Calculated properties

When an O atom (neighbours Ga at 1.82 Å (which has 4 O), Zn at 2.01 Å (4 O), In at 2.28 Å (5 O), In at 2.46 Å (6 O); 3.28 Å from the defect) at an O vacancy (charge +2; the missing O was bonded to 3 In; nearest metals In at 2.3 Å, In at 2.4 Å, In at 2.5 Å, Zn at 3.2 Å and In at 3.4 Å) in amorphous 2:1:2 indium-gallium-zinc oxide is calculated with r²SCAN (remark: such values missed their lab check; a learned potential made the glass; includes a lasting rearrangement of the glass), the ¹⁷O QCC (C_Q) is 3.00 MHz and the EFG asymmetry parameter η is 0.64.
When an O atom (bonded to 1 Ga and 2 Zn; 3.28 Å from the defect) at an O vacancy holding one H (charge +1; as H on metal; the missing O was bonded to 1 Ga and 3 Zn; nearest metals Zn at 1.7 Å, Zn at 2.0 Å, Ga at 2.1 Å, Zn at 2.9 Å and Ga at 3.4 Å) in a-GaZnO (Ga:Zn = 1:1) is calculated with HSE06 on r2SCAN geometries (remark: such values missed their lab check; a learned potential made the glass), the ¹⁷O QCC (C_Q) is 4.63 MHz.
When an O atom (neighbours Ga at 1.86 Å (which has 5 O), Ga at 1.87 Å (4 O), Zn at 1.92 Å (4 O); 3.73 Å from the defect) at interstitial H (charge -1; as H on metal; nearest metals Zn at 1.6 Å, Ga at 1.9 Å, Ga at 3.0 Å, Ga at 3.1 Å and Ga at 3.2 Å) in amorphous In-Ga-Zn oxide (In:Ga:Zn = 1:2:1) is calculated with LAK on r2SCAN geometries (remark: such values missed their lab check; a learned potential made the glass; usually not the lowest form at this charge; the sign means little, as η is near 1), the ¹⁷O QCC (C_Q) is 4.07 MHz and the EFG asymmetry parameter η is 0.90.
When an O atom (bonded to 2 In and 2 Zn; 2.69 Å from the defect) at interstitial H (charge -1; as H on metal; nearest metals Zn at 1.7 Å, In at 2.0 Å, Zn at 2.8 Å, In at 3.3 Å and Zn at 3.4 Å) in amorphous 1:1:4 indium-gallium-zinc oxide is calculated with r²SCAN (remark: such values missed their lab check; a learned potential made the glass; usually not the lowest form at this charge), the ¹⁷O QCC (C_Q) is 3.05 MHz and the EFG asymmetry parameter η is 0.83.
We ran r²SCAN on an O atom (bonded to 3 Ga; 3.26 Å from the defect) at an O vacancy (charge +2; the missing O was bonded to 1 In and 2 Ga; nearest metals In at 2.3 Å, Ga at 2.5 Å, Ga at 2.9 Å, Ga at 3.1 Å and Ga at 3.3 Å) in amorphous In-Ga oxide (In:Ga = 1:5) (remark: such values missed their lab check; a learned potential made the glass; includes a lasting rearrangement of the glass) and found that its ¹⁷O QCC (C_Q) is 6.70 MHz and its EFG asymmetry parameter η is 0.63.
When an O atom (bonded to 1 Ga and 2 Zn; to 2 Ga and 2 Zn without the defect; 3.21 Å from the defect) at interstitial H (charge +1; as a hydroxyl; nearest metals Ga at 2.3 Å, Ga at 2.5 Å, Zn at 2.6 Å, Ga at 2.6 Å and Zn at 3.1 Å) in a-GaZnO (Ga:Zn = 5:1) is calculated with HSE06 on r2SCAN geometries (remark: such values missed their lab check; a learned potential made the glass), the ¹⁷O QCC (C_Q) is 5.05 MHz.
We ran r2SCAN with semicore states on an O atom (bonded to 2 In and 1 Ga at 1.95 to 2.11 Å) in a-InGaO (In:Ga = 3:1) (quenched structure 7, no defects) (remark: such values missed their lab check; a learned potential made the glass) and found that its ¹⁷O QCC (C_Q) is 4.56 MHz.
We ran HSE06 on r2SCAN geometries on an O atom (bonded to 3 Ga; 1.97 Å from the defect) at an O vacancy holding two H (charge +2; as one H on metal and a hydroxyl; the missing O was bonded to 2 In and 2 Ga; nearest metals Ga at 1.9 Å, Ga at 2.4 Å, In at 2.5 Å, In at 3.0 Å and In at 3.4 Å) in amorphous In-Ga-Zn oxide (In:Ga:Zn = 2:3:1) (remark: such values missed their lab check; a learned potential made the glass) and found that its ¹⁷O QCC (C_Q) is 4.87 MHz.
We ran r²SCAN on an O atom (bonded to 2 In and 2 Ga; 3.04 Å from the defect) at interstitial H (charge -1; as a hydroxyl; nearest metals Ga at 2.4 Å, In at 2.5 Å, In at 2.6 Å, In at 2.6 Å and In at 2.9 Å) in a-InGaO (In:Ga = 2:1) (remark: such values missed their lab check; a learned potential made the glass; it may ionize in a larger cell; metals trap two of the electrons, and in HSE06 such forms are almost never as stable as charge +1) and found that its ¹⁷O QCC (C_Q) is 3.62 MHz and its EFG asymmetry parameter η is 0.17.
We ran r²SCAN on an O atom (bonded to 2 In and 1 Ga; 2.55 Å from the defect) at an O vacancy holding two H (charge 0; as two H on metals; the missing O was bonded to 1 In and 2 Ga; nearest metals Ga at 2.0 Å, Ga at 2.2 Å, In at 2.3 Å, Ga at 2.8 Å and Ga at 3.5 Å) in a-InGaO (In:Ga = 1:2) (remark: such values missed their lab check; a learned potential made the glass) and found that its ¹⁷O QCC (C_Q) is 4.77 MHz and its EFG asymmetry parameter η is 0.47.
We ran r2SCAN with semicore states on an O atom (bonded to 2 In and 2 Zn at 2.00 to 2.27 Å) in amorphous 3:1:1 indium-gallium-zinc oxide (quenched structure 5, no defects) (remark: such values missed their lab check; a learned potential made the glass) and found that its ¹⁷O QCC (C_Q) is 2.83 MHz.
We ran HSE06 on r2SCAN geometries on an O atom (bonded to 1 Ga and 3 Zn; 3.43 Å from the defect) at interstitial H (charge -1; as a hydroxyl; nearest metals Ga at 2.3 Å, Zn at 2.3 Å, Zn at 2.6 Å, Zn at 2.7 Å and Zn at 2.8 Å) in amorphous 1:3:6 indium-gallium-zinc oxide (remark: such values missed their lab check; a learned potential made the glass; metals trap two of the electrons, and in HSE06 such forms are almost never as stable as charge +1) and found that its ¹⁷O QCC (C_Q) is 2.61 MHz.
We ran r²SCAN on an O atom (bonded to 1 Ga and 2 Zn; 3.15 Å from the defect) at an O vacancy (charge +2; the missing O was bonded to 2 Ga and 1 Zn; nearest metals Zn at 2.6 Å, Zn at 3.0 Å, Ga at 3.1 Å, Ga at 3.2 Å and Ga at 3.6 Å) in a-GaZnO (Ga:Zn = 2:1) (remark: such values missed their lab check; a learned potential made the glass) and found that its ¹⁷O QCC (C_Q) is 5.83 MHz and its EFG asymmetry parameter η is 0.19.
We ran HSE06 on r2SCAN geometries on an O atom (bonded to 3 In; 3.28 Å from the defect) at an O vacancy with one H 2.2 Å away (charge -1; as H on metal; the missing O was bonded to 1 In, 1 Ga and 1 Zn; the metals nearest to the vacant site are In at 1.6 Å, Ga at 1.7 Å, Zn at 2.5 Å, Zn at 2.7 Å and Ga at 3.7 Å) in amorphous InGaZnO4 (remark: such values missed their lab check; a learned potential made the glass; metals trap two of the electrons, and in HSE06 such forms are almost never as stable as charge +1) and found that its ¹⁷O QCC (C_Q) is 5.85 MHz.
We ran r²SCAN on an O atom (bonded to 1 In, 1 Ga and 1 Zn; 3.13 Å from the defect) at an O vacancy with one H 3.4 Å away (charge -1; as H on metal; the missing O was bonded to 3 In and 1 Zn; the metals nearest to the vacant site are Ga at 1.6 Å, In at 1.7 Å, In at 2.4 Å, Zn at 3.0 Å and In at 3.6 Å) in amorphous 2:1:1 indium-gallium-zinc oxide (remark: such values missed their lab check; a learned potential made the glass; metals trap two of the electrons, and in HSE06 such forms are almost never as stable as charge +1) and found that its ¹⁷O QCC (C_Q) is 4.60 MHz and its EFG asymmetry parameter η is 0.51.
When an O atom (bonded to 4 Zn; 3.28 Å from the defect) at an O vacancy holding one H (charge -1; as H on metal; the missing O was bonded to 2 In and 2 Zn; nearest metals In at 2.2 Å, In at 2.3 Å, Zn at 2.4 Å, Ga at 2.9 Å and Zn at 3.0 Å) in amorphous 2:1:3 indium-gallium-zinc oxide is calculated with LAK on r2SCAN geometries (remark: such values missed their lab check; a learned potential made the glass; it may ionize in a larger cell; metals trap two of the electrons, and in HSE06 such forms are almost never as stable as charge +1), the ¹⁷O QCC (C_Q) is -2.54 MHz.
When an O atom (neighbours Ga at 1.87 Å (which has 4 O), Zn at 1.91 Å (4 O), Zn at 2.02 Å (5 O); 2.56 Å from the defect) at an O vacancy with one H 2.5 Å away (charge -1; as H on metal; the missing O was bonded to 1 Ga and 3 Zn; the metals nearest to the vacant site are Ga at 1.6 Å, Zn at 1.6 Å, Zn at 1.7 Å, Zn at 2.5 Å and Ga at 3.2 Å) in a-GaZnO (Ga:Zn = 1:5) is calculated with LAK on r2SCAN geometries (remark: such values missed their lab check; a learned potential made the glass; metals trap two of the electrons, and in HSE06 such forms are almost never as stable as charge +1), the ¹⁷O QCC (C_Q) is 5.13 MHz and the EFG asymmetry parameter η is 0.53.
When an O atom (bonded to 4 In; 3.94 Å from the defect) at interstitial H (charge +1; as a hydroxyl; nearest metals Zn at 2.3 Å, In at 2.4 Å, In at 2.4 Å, In at 2.6 Å and In at 3.7 Å) in a-InZnO (In:Zn = 5:1) is calculated with HSE06 on r2SCAN geometries (remark: such values missed their lab check; a learned potential made the glass), the ¹⁷O QCC (C_Q) is 2.21 MHz.
When an O atom (bonded to 1 In and 3 Zn; 3.51 Å from the defect) at an O vacancy with one H 2.4 Å away (charge -1; as H on metal; the missing O was bonded to 1 In and 3 Zn; the metals nearest to the vacant site are In at 1.7 Å, Zn at 1.8 Å, Zn at 2.0 Å, Zn at 2.3 Å and In at 3.3 Å) in a-InZnO (In:Zn = 1:3) is calculated with LAK on r2SCAN geometries (remark: such values missed their lab check; a learned potential made the glass; it may ionize in a larger cell; metals trap two of the electrons, and in HSE06 such forms are almost never as stable as charge +1), the ¹⁷O QCC (C_Q) is 2.17 MHz.
When an O atom (bonded to 1 In, 1 Ga and 1 Zn at 1.82 to 2.08 Å) in amorphous 4:1:1 indium-gallium-zinc oxide (quenched structure 5, no defects) is calculated with r2SCAN with semicore states (remark: such values missed their lab check; a learned potential made the glass), the ¹⁷O QCC (C_Q) is 4.26 MHz.
We ran HSE06 on r2SCAN geometries on an O atom (bonded to 2 In, 1 Ga and 1 Zn; 3.21 Å from the defect) at an O vacancy (charge +2; the missing O was bonded to 2 In and 1 Zn; nearest metals Zn at 1.7 Å, In at 2.5 Å, In at 2.6 Å, In at 3.4 Å and In at 3.5 Å) in amorphous 10:1:1 indium-gallium-zinc oxide (remark: such values missed their lab check; a learned potential made the glass) and found that its ¹⁷O QCC (C_Q) is -3.50 MHz.
We ran r²SCAN on an O atom (bonded to 1 In and 3 Zn; 3.10 Å from the defect) at an O vacancy (charge +2; the missing O was bonded to 2 In and 2 Zn; nearest metals In at 2.2 Å, Zn at 2.5 Å, Zn at 2.5 Å, Zn at 2.9 Å and Zn at 3.2 Å) in amorphous 5:1:6 indium-gallium-zinc oxide (remark: such values missed their lab check; a learned potential made the glass; includes a lasting rearrangement of the glass) and found that its ¹⁷O QCC (C_Q) is -1.99 MHz and its EFG asymmetry parameter η is 0.70.
We ran HSE06 on r2SCAN geometries on an O atom (bonded to 3 In and 1 Zn; 2.99 Å from the defect) at interstitial H (charge -1; as H on metal; nearest metals Zn at 1.7 Å, Zn at 1.8 Å, Zn at 2.8 Å, Zn at 3.0 Å and In at 3.0 Å) in amorphous 1:1:2 indium-gallium-zinc oxide (remark: such values missed their lab check; a learned potential made the glass; usually not the lowest form at this charge) and found that its ¹⁷O QCC (C_Q) is 2.09 MHz.
When an O atom (bonded to 2 In and 2 Zn at 1.93 to 2.24 Å) in a-InZnO (In:Zn = 2:1) (quenched structure 6, no defects) is calculated with r2SCAN with semicore states (remark: such values missed their lab check; a learned potential made the glass), the ¹⁷O QCC (C_Q) is 3.78 MHz.
When an O atom (bonded to 2 In and 2 Zn at 1.99 to 2.19 Å) in amorphous In-Zn oxide (In:Zn = 1:5) (defect-free, quenched sample 5) is calculated with r2SCAN with semicore states (remark: such values missed their lab check; a learned potential made the glass), the ¹⁷O QCC (C_Q) is 2.22 MHz.
We ran LAK on r2SCAN geometries on an O atom (bonded to 2 In and 2 Ga at 1.94 to 2.31 Å) in amorphous In-Ga-Zn oxide (In:Ga:Zn = 1:4:1) (defect-free, quenched sample 7) (remark: such values missed their lab check; a learned potential made the glass) and found that its ¹⁷O QCC (C_Q) is 1.33 MHz.
We ran r²SCAN on an O atom (bonded to 2 In and 1 Zn; to 3 In and 1 Zn without the defect; 3.14 Å from the defect) at an O vacancy holding one H (charge -1; as H on metal; the missing O was bonded to 3 Zn; nearest metals Zn at 1.7 Å, Zn at 1.7 Å, Zn at 2.8 Å, Zn at 3.1 Å and In at 3.1 Å) in a-InZnO (In:Zn = 1:2) (remark: such values missed their lab check; a learned potential made the glass; it may ionize in a larger cell; metals trap two of the electrons, and in HSE06 such forms are almost never as stable as charge +1; includes a lasting rearrangement of the glass) and found that its ¹⁷O QCC (C_Q) is 4.25 MHz and its EFG asymmetry parameter η is 0.33.
When an O atom (bonded to 2 In and 2 Ga at 2.01 to 2.11 Å) in a-InGaO (In:Ga = 1:1) (quenched structure 6, no defects) is calculated with r2SCAN with semicore states (remark: such values missed their lab check; a learned potential made the glass), the ¹⁷O QCC (C_Q) is 2.18 MHz.
When an O atom (bonded to 3 Ga; 2.88 Å from the defect) at an O vacancy holding two H (charge +2; as one H on metal and a hydroxyl; the missing O was bonded to 3 Ga; nearest metals Ga at 1.8 Å, Ga at 1.8 Å, Ga at 2.3 Å, Ga at 2.9 Å and Ga at 3.3 Å) in Ga2O3 in the amorphous phase is calculated with r²SCAN (remark: such values missed their lab check; a learned potential made the glass), the ¹⁷O QCC (C_Q) is 6.19 MHz and the EFG asymmetry parameter η is 0.46.